Simulation summary

## cyclo[C(CH2CH3)CH2CH2CH2CH2CH]* → cyclo[C(CH2CH3)CH2CH2CH2CHCH]* + H* on Ru(10-11)
harmonic transition-state theory on RPBE//rev-vdW-DF2 results
log10 of the backward rate constant in s⁻¹ (300 °C, per site at unit coverages): 5.9
log10 of the reaction probability per collision from the gas (300 °C): -8.5

## reaction Si3H8* + Cl* → SiH3SiH2SiH2* + HCl* on Mo/Si-terminated tetragonal MoSi2(110)
harmonic transition-state theory on RPBE//rev-vdW-DF2 results
remark: a bond is so stretched that an adsorbate may be little more than its pieces
log10 of the backward rate constant in s⁻¹ (300 °C, per site at unit coverages): 11.8

## loss of one O atom from adsorbed MoO2Cl to the Mo(110) surface, leaving MoOCl* and O*, at an oxygen precoverage of 8.0 atoms per nm², supercell area of 1.12 nm²
harmonic transition-state theory on rev-vdW-DF2 results
remark: this method missed its lab check on clean surfaces' barriers; the barrier may be too high, as the path starts above the reactants' lowest state; the saddle has no imaginary mode on a rigid slab; the layer rearranges into a higher form than its reference, and a lower one may exist
log10 of the backward rate constant in s⁻¹ (300 °C, per site at unit coverages): 6.8

## the reaction Si3H8* → SiH3SiH2SiH2* + H* on Si/Ti-terminated C54-TiSi2(131) (axes a < b < c)
harmonic transition-state theory on RPBE//rev-vdW-DF2 results
remark: a bond is so stretched that an adsorbate may be little more than its pieces; it probably has a faster way to split
log10 of the backward rate constant in s⁻¹ (300 °C, per site at unit coverages): 6.8